Simulation summary

Co [P63/mmc], randomly placed interstitial B atoms, 12.0 per 100 lattice sites, begun with parallel moments; DFT (PBEsol) (remark: from only two cells; many defects may have changed form on relaxing; a cell changed shape, which a film might not allow); minimum interatomic distance r_min for B-B pairs: 1.74 angstrom; minimum B–Co nearest-neighbor distance: 1.85 angstrom; minimum interatomic distance r_min for Co-Co pairs: 2.19 angstrom